DFT results

With HSE, we obtain for an Au atom occupying a Ru lattice site (AuRu) in La3Ru (space group Pnma) (1 out of 8) a density of states within about 0.4 eV of the Fermi level of 0.900 states/eV per atom.